Calculated properties

CdBeGe₂As₄ in No. 82 by DFT (PBEsol) (remark: doubtful) -> electron band mass 0.20 m₀